We ran HSE06 on Ga on Hf's site near the interface of amorphous HfO2 on amorphous InGaZn4O7 (0.4 Å into the amorphous HfO2 from interface 2, at a site bonded to 7 O) (remark: one site in one model; a metastable level; this method missed its lab check) and found that its ε(0/-1) − E_VBM, a-InGaZn4O7 is 1.13 eV, its CTL (0/-1) depth below the a-InGaZn4O7 CBM is 1.35 eV, its ε(0/-1) − E_VBM, a-HfO2 is 1.13 eV and its CTL (0/-1) depth below the a-HfO2 CBM is 4.42 eV.
When near-interface Zn_Al in an a-Al2O3/a-InGaZn4O7 stack (1.9 Å into the amorphous Al2O3 from interface 2, at a site bonded to 5 O) is calculated with TASK (remark: one site in one model; one charge is only metastable; the glass itself may hold the carrier; involves a charge at which the stack's own anions bond to each other; not converged with the cell's size; the same calculation in HSE06 missed its lab check), the ε(+1/0) − E_VBM, a-InGaZn4O7 is -0.26 eV and the ε(+1/-1) − E_VBM, a-InGaZn4O7 is -0.25 eV.